The (001) surface of Au2Cu3Al2 (space group C2/m) (18.9 Å film) was studied in HSE06 (remark: doubtful: it includes the strain energy of another functional's geometry), where its surface energy per unit area equals 1.29 J/m². Within vdW-DF-C09, Lu_Mo in MoIr3 (space group P6_3/mmc) (1 out of 6) (remark: doubtful: it includes the strain energy of another functional's geometry) is found to have a substitution energy E_sub of -1.01 eV.